Compound & Symmetry & System & Method & Remark & Result \\
\hline
CoAuSn intermetallic & I4/mmm & - & MACE-MPA-0 (machine-learned potential) & - & E_f 0.06 eV/atom \\
Ir2CaSiP & I4mm & - & HSE06 & without LO-TO splitting & ω_max(Γ) 487 1/cm \\
ilmenite-type NbLiO3 & R-3 & -1% biaxial strain in the (11-20) plane & r2SCAN & - & strain-induced change in total energy 1.126 meV/atom; mean in-plane normal stress in the tension-positive convention -1.649 GPa \\
As4Se3 & R-3m & at 1.5 GPa & rVV10 & without LO-TO splitting & ω_max(Γ) 256 1/cm \\
ZrMoSi & Pnma & - & PBEsol & - & atomic volume 16.5 Å^3/atom \\
V5Fe intermetallic & P4/mmm & - & TM & - & atomic volume 12.6 Å^3/atom \\
Al2Ga4N3P3 & P3m1 & - & r2SCAN & - & E_f -0.55 eV/atom \\
MgB2GeO6 & R-3 & +4.5% biaxial strain in the (11-20) plane & PBEsol & - & atomic volume 9.4 Å^3/atom \\
Ca2STe & R-3m & - & PBEsol & - & bulk modulus B 49 GPa \\
strontium indium tantalum oxide Sr2InTaO6 & Fm-3m & on the lattice of Sr2FeTaO6 & G0W0+BSE & - & binding energy E_bind of the lowest momentum-direct exciton 1.170 eV; lowest bright exciton energy 5.839 eV; n at 589 nm including e–h interaction 2.008 \\
manganese osmium silicide Mn2OsSi & Pmmm & - & PBEsol+DMFT & - & largest local d moment surviving at long times in the paramagnet 2.594 μB; maximum instantaneous local moment of a d shell 2.962 μB \\
mercury zinc sulfide HgZn3S4 & Cm & - & HSE06 & without LO-TO splitting & ω_max(Γ) 328 1/cm \\
copper mercury thallium telluride CuHg2TlTe4 & Cm & - & MACE-MPA-0 (machine-learned potential) & - & E_f -0.16 eV/atom \\
cubic CdO2 & Pa-3 & -2.4% biaxial strain in the (110) plane & r2SCAN & - & lowest Γ-point phonon frequency excluding acoustic modes (imaginary reported as negative) 74.88 1/cm; mean electronic dielectric constant ε_∞ 3.895; orientationally averaged refractive index in the long-wavelength limit 1.974 \\
potassium cadmium phosphide KCdP & P63/mmc & - & PET-OMat-S (machine-learned potential) & - & atomic volume 29.0 Å^3/atom \\
W3CuAl2 intermetallic & P2/m & on the lattice of Ti3CuAl2 & PBEsol & - & density of states within about 0.2 eV of the Fermi energy 0.635 states/eV per atom; unscreened plasma energy averaged over polarisation directions 5.187 eV; mean ρ_0 × λ over crystal directions 10.12 10⁻¹⁶ Ω m² \\